Computed values

The metal with the most spin at an O vacancy (charge +1) in amorphous In-Ga oxide (In:Ga = 1:2) was studied in LAK on r2SCAN geometries (remark: not checked against measurements; a learned potential made the glass; the isotropic part lacks core polarization; such forms are almost never the stable ones; some sites may ionize in a larger cell), where its ⟨A_iso(¹¹⁵In)⟩ over 7 sites where that is In equals 3562 MHz, its minimum isotropic ¹¹⁵In hyperfine coupling constant among 7 sites where that atom is In equals 1628 MHz, its A_iso(¹¹⁵In) (max. of 7 sites where that metal is In) equals 6302 MHz, its 1σ scatter of the indium-115 isotropic hyperfine interaction over 7 sites where that metal is In equals 1692 MHz, its isotropic ⁶⁹Ga hyperfine coupling, mean over 21 sites where that is Ga equals 1866 MHz and its A_iso(⁶⁹Ga), minimum over 21 sites where that is Ga equals 788 MHz. Within LAK on r2SCAN geometries, an In atom (neighbours O at 2.01, 2.05, 2.25 and 2.54 Å; nearest metal In at 3.24 Å; 2.13 Å from the defect) with the most spin in its sphere at an O vacancy (charge +1; the missing O was bonded to 2 In and 2 Zn; nearest metals Zn at 2.1 Å, In at 2.1 Å, Zn at 2.2 Å, In at 2.3 Å and Ga at 3.7 Å) in amorphous In-Ga-Zn oxide (In:Ga:Zn = 5:1:6) (remark: not checked against measurements; a learned potential made the glass; the structure isn't a minimum in HSE06; it may ionize in a larger cell; the isotropic part lacks core polarization; this form is never the stable one in HSE06) is found to have an isotropic ¹¹⁵In HFCC of 2572 MHz, a smallest-magnitude eigenvalue of the In-115 hyperfine matrix of 2503 MHz, a ¹¹⁵In hyperfine coupling tensor principal component (intermediate in magnitude) of 2506 MHz and a strongest principal hyperfine coupling to the indium-115 nucleus of 2706 MHz. Within HSE06 on r2SCAN geometries, an In atom (neighbours O at 2.07, 2.16, 2.18, 2.33 and 2.34 Å; H at 1.88 Å; nearest metal Ga at 2.96 Å; 1.88 Å from the defect) at an O vacancy holding one H (charge 0; as H on metal; the missing O was bonded to 2 In and 1 Ga; nearest metals In at 2.0 Å, In at 2.1 Å, Ga at 2.2 Å, Ga at 3.4 Å and In at 3.5 Å) in a-InGaZnO4 model prepared by cooling at 270 K/ps (remark: not checked against measurements; a learned potential made the glass; the structure isn't a minimum in HSE06; this method's Ga and In couplings were 30 to 70% too small in two measured radicals; the isotropic part lacks core polarization; this form is never the stable one in HSE06) is found to have an isotropic ¹¹⁵In HFCC of 826 MHz, a smallest-magnitude eigenvalue of the In-115 hyperfine matrix of 783 MHz, a ¹¹⁵In hyperfine coupling tensor principal component (intermediate in magnitude) of 783 MHz and a strongest principal hyperfine coupling to the indium-115 nucleus of 913 MHz.